First-principles data

Crystal	Space group	System	Method	Result
TiRu5Al4	P4/mmm	neutral Ru vacancy (site 1 of 3), 40-atom cell, from the pure elements	PET-OMat-S (machine-learned potential)	formation energy 1.20 eV
tetragonal CaTaGe	P4/nmm	-	r²SCAN	lattice constant a 4.057 Å; lattice constant c 7.999 Å; density 7.408 g/cm³; mean distance to the nearest neighbour 2.838 Å; shortest distance between two atoms 2.757 Å
TaRh₃	-	(111) thin film, about 11 Å thick, with Pd for the outermost Rh	HSE	density of states within about 0.2 eV of the Fermi level 0.522 states/eV per atom
natrochalcite-type NaH₃Co₂Mo₂O₁₀	-	Ga_Co, 1 in 4	PBE0-1/3	net spin moment of the cell 8 μB; largest spin moment on one atom 2.737 μB